Simulation summary

Calculations on NaTl3 (Pm-3m) with DFT-PBEsol (remark: doubtful) yield an average vF of 10.42 10⁵ m/s.
Calculations on NiAl2 (P-3m1) (+0.5% biaxial strain in the (0001) plane) with DFT-PBEsol (remark: doubtful) yield an average vF of 5.801 10⁵ m/s.
With WC, we obtain for YSn3 (Fm-3m) (using the YCd3 cell parameters) (remark: doubtful) an average vF of 6.232 10⁵ m/s.
With DFT-PBEsol, we obtain for InAg3 (Fm-3m) (remark: doubtful) an average vF of 13.56 10⁵ m/s.
With DFT (LDA), we obtain for CoSe (cobalt(II) selenide) (P63/mmc) (+1.5% uniaxial strain parallel to [0001]) (remark: doubtful) an average vF of 3.179 10⁵ m/s.
With RPBE, we obtain for MnFeTe2 (P-3m1) an average vF of 1.853 10⁵ m/s and a maximum site-projected spin moment of 4.228 μB.
With DFT-PBE, we obtain for LiCuF2 (P4/mmm) an average vF of 1.979 10⁵ m/s.
Calculations on PbGaSnH (P3m1) with DFT (LDA) yield an average vF of 6.005 10⁵ m/s.
With revPBE+SOC, we obtain for hcp La (P63/mmc) (+2% biaxial strain in the (0001) plane) an average vF of 3.660 10⁵ m/s.
With PBE+D4, we obtain for Hg2Cd (I4/mmm) (remark: doubtful) an average vF of 10.27 10⁵ m/s.
Calculations on LiCu2 (I4/mmm) with DFT-PBEsol (remark: doubtful) yield an average vF of 8.035 10⁵ m/s.
With DFT-PBE, we obtain for CuIn (R-3m) (remark: doubtful) an average vF of 11.13 10⁵ m/s.
With optB88-vdW, we obtain for PbBi (P4/mmm) (remark: doubtful) an average vF of 10.91 10⁵ m/s.
Calculations on YHg (Pm-3m) with DFT-r2SCAN yield an average vF of 5.057 10⁵ m/s.
Calculations on Ag2AuSn (P3m1) with DFT-PBEsol yield an average vF of 10.18 10⁵ m/s.
Calculations on TaWN2 (P4/mmm) with TPSS (remark: doubtful) yield an average vF of 6.851 10⁵ m/s.
Calculations on 4H-gold (+1.5% uniaxial strain parallel to [0001]) with RPBE yield an average vF of 13.43 10⁵ m/s.
Calculations on TmP (Fm-3m) with DFT-r2SCAN yield an average vF of 1.157 10⁵ m/s, a spin polarisation near the Fermi level of -91.57 % and a maximum site-projected spin moment of 1.667 μB.
Calculations on InGaNSb (R3m) with DFT-PBEsol yield an average vF of 5.282 10⁵ m/s.
With DFT-PBEsol, we obtain for L11 CuPt (R-3m) (using the NiPt cell parameters) an average vF of 7.635 10⁵ m/s.
With DFT-PBE, we obtain for Co2AgCu (P-6m2) (using the Co2AgAl cell parameters) an average vF of 2.877 10⁵ m/s, a spin polarisation near the Fermi level of -71.29 %, a maximum site-projected spin moment of 1.725 μB, a directionally averaged bare plasma frequency of 6.158 eV, an in-plane Drude plasma frequency of 6.420 eV and an intraband plasma frequency ωp (E ∥ c) of 5.599 eV.
With DFT-PBE, we obtain for Co2FeTl (Fm-3m) an average vF of 5.192 10⁵ m/s and a maximum site-projected spin moment of 2.896 μB.
With DFT-PBE, we obtain for GdScTe2 (R-3m) (under uniaxial strain of +1.6% in the [1-100] direction, other dimensions fixed) an average vF of 2.909 10⁵ m/s and a maximum site-projected spin moment of 6.836 μB.
Calculations on rock-salt silver(I) fluoride (Fm-3m) (+2.4% uniaxial strain parallel to [001]) with DFT (LDA) yield an average vF of 2.423 10⁵ m/s, a strain energy per atom of 0.407 meV atom⁻¹ and a uniaxial tensile stress (negative in compression) of 0.784 GPa.
With PBEsol+SOC, we obtain for L12 TiPd3 (Pm-3m) an average vF of 2.376 10⁵ m/s.
With DFT-PBEsol, we obtain for NiCoO2 (R-3m) an average vF of 2.169 10⁵ m/s.
Calculations on La3Zn (Pm-3m) with optB88-vdW (remark: doubtful) yield an average vF of 3.313 10⁵ m/s.
Calculations on LiInAuSn (F-43m) with WC (remark: doubtful) yield an average vF of 8.651 10⁵ m/s.
Calculations on AuAg (Pm-3m) with WC (remark: doubtful) yield an average vF of 11.48 10⁵ m/s.
Calculations on TiS2 (P-3m1) (+2.25% uniaxial strain along [11-20], other dimensions held) with WC yield an average vF of 3.216 10⁵ m/s.
Calculations on Ni2AgCu (Fm-3m) with WC yield an average vF of 1.961 10⁵ m/s and a maximum site-projected spin moment of 0.149 μB.
Calculations on AgAsSe2 (P4/mmm) with DFT (LDA) (remark: doubtful) yield an average vF of 5.544 10⁵ m/s.